{"compound": "InB2N3", "space_group": "P3m1", "method": "DFT-r2SCAN", "ΔH_f [eV per atom]": -0.15}
{"compound": "Pt2AuCu", "space_group": "P4mm", "method": "DFT (LDA)", "ΔH_f [eV per atom]": -0.05}
{"compound": "KTlInNbTe4", "space_group": "I222", "method": "DFT-r2SCAN", "ΔH_f [eV per atom]": -0.58}
{"compound": "SmSb2O4Br", "space_group": "P4/mmm", "method": "DFT-r2SCAN", "ΔH_f [eV per atom]": -2.02}
{"compound": "orthorhombic Al₃CuRu₂", "space_group": "#65", "method": "r2SCAN+rVV10", "ΔH_f [eV per atom]": -0.66}
{"compound": "ZrTiO4", "space_group": "I-4m2", "method": "DFT-PBEsol", "ΔH_f [eV per atom]": -3.27, "experiment": "ZrTiO4 (Pbcn): formation enthalpy = -2024.1 kJ/mol (298 K)"}
{"compound": "tetragonal RbCs₃S₂", "space_group": "#115", "method": "DFT-PBEsol", "ΔH_f [eV per atom]": -1.05}
{"compound": "rhombohedral Al₃GaInP₅", "space_group": "#160", "method": "DFT-PBEsol", "ΔH_f [eV per atom]": -0.45}
{"compound": "Zr6C3N2", "space_group": "C2/m", "method": "PET-OMAD-S (machine-learned potential)", "ΔH_f [eV per atom]": -1.35}
{"compound": "KNaCd2BiAs", "space_group": "Imm2", "method": "PET-OMat-S (machine-learned potential)", "ΔH_f [eV per atom]": -0.30}
{"compound": "trigonal RuFe₂LaSr₂O₉", "space_group": "#164", "method": "r2SCAN+rVV10", "remark": "doubtful: it includes the strain energy of another functional's geometry", "ΔH_f [eV per atom]": -2.44}
{"compound": "ZrAuCuZn", "space_group": "F-43m", "method": "PET-OMat-S (machine-learned potential)", "ΔH_f [eV per atom]": -0.36}
{"compound": "orthorhombic In₃CrNb₂Hf₆", "space_group": "#65", "method": "optPBE-vdW", "ΔH_f [eV per atom]": -0.08}
{"compound": "W6AlSi", "space_group": "Pm-3", "method": "rMS-RPBEl", "ΔH_f [eV per atom]": -0.06}
{"compound": "tetragonal MgCu₂I₄", "space_group": "#121", "method": "DFT (LDA)", "remark": "doubtful: it includes the strain energy of another functional's geometry", "ΔH_f [eV per atom]": -0.77}
{"compound": "clinoenstatite-type magnesium metagermanate", "method": "DFT (LDA)", "remark": "doubtful: it includes the strain energy of another functional's geometry", "ΔH_f [eV per atom]": -2.44, "experiment": "MgGeO3 (phase not stated): formation enthalpy = -1208.3 kJ/mol (298 K)"}